{"compound": "TaCo₃Al₂", "space_group": "P4/mmm, no. 123", "method": "r²SCAN", "remark": "doubtful: the average over energy may be far from the value at the Fermi level itself, and can even change the other way", "average DOS within approximately ±0.4 eV of the Fermi level [states/eV per atom]": 0.505}
{"compound": "MnPt₂Ni₅", "space_group": "Pmmm, no. 47", "method": "SOGGA11", "average DOS within approximately ±0.4 eV of the Fermi level [states/eV per atom]": 1.560, "spin polarization P close to the Fermi level [%]": -10.35, "maximum site-projected spin moment [μ_B]": 2.995}